First-principles data

crystal, space group, case, method, remark, result
Al, "Fm-3m, cubic", "substitutional Cu-Ti pair (both on Al sites), supercell with 108 lattice sites", PBEsol on rescaled r2SCAN geometries, "the same calculation in r2SCAN missed its lab check on indium's pairs in Cu and Ag; takes r2SCAN's k-mesh correction, which is too large for this functional; may not be converged with the k-mesh", E_b of the most stable configuration found (E_b > 0 for attraction) 0.068 eV
"TiO2:Al (rutile, 2 Al_Ti + 1 V_O in 8 f.u.)", -, "energetically preferred among sampled configurations, (110) thin film coherent with SnO2, P1 structure, axes a ≤ b of the rutile parent cell", DFT (PBEsol), the same calculation in PBEsol on the r2SCAN+rVV10 structure missed its lab check, a-axis high-frequency permittivity ε_∞ 5.11; electronic dielectric constant ε_∞ along b 5.37; ε_∞ (E ∥ c) 5.78
"Ge(100)-2×1:H, with a single H on every dimer atom", -, "reaction Ge-H* + SiMe3(NMe2) → Ge-SiMe3* + HNMe2 (SiMe3(NMe2) = (dimethylamino)trimethylsilane), 1.28 nm² supercell", HSE06-D3(BJ)//r2SCAN+rVV10, not checked against measurements, "final-state energy with products adsorbed, relative to reactants at infinite separation -0.69 eV; ΔE, separated reactants → separated products -0.34 eV; energy of desorption of the volatile product 0.35 eV"
"TiO2:Pb (rutile, 1 Pb_Ti + 1 V_O in 8 f.u.)", -, "lowest-energy arrangement identified, zero stress, space group Cm (No. 8), axes of the ideal rutile cell with a ≤ b", PBEsol on r2SCAN+rVV10 geometries, not checked against measurements; the rutile cell is partly reconstructed, average Born effective charge of O along the a axis -2.84 e; average O Born charge Z* parallel to b -2.84 e; Born effective charge along c averaged over all O ions -3.17 e